LAK with a full core hole on r²SCAN geometries predicts that an O atom (of a hydroxyl; neighbours Zn at 2.05 Å (which has 4 O), Ga at 2.06 Å (5 O), In at 2.59 Å (6 O); H at 0.976 Å; 0.98 Å from the defect) at interstitial H (charge +1; as a hydroxyl; nearest metals Ga at 2.4 Å, Zn at 2.5 Å, Zn at 2.6 Å, In at 2.9 Å and Zn at 2.9 Å) in amorphous InGaZnO4 (cooled at 270 K/ps) (1 eV broadening, energy scale calibrated to ZnO's measured peak) (remark: such values missed their lab check; a learned potential made the glass; includes a lasting rearrangement of the glass) has a photon energy at which the O K-edge absorption cross section first reaches 0.25 Mb of 533.67 eV, a center of mass of the O K-edge XAS spectrum between 528 and 548 eV of 539.05 eV, a photon energy of the 1st of 2 absorption maxima at the oxygen K edge of 536.1 eV and a position of the 2nd of 2 oxygen K-edge absorption peaks of 542.9 eV.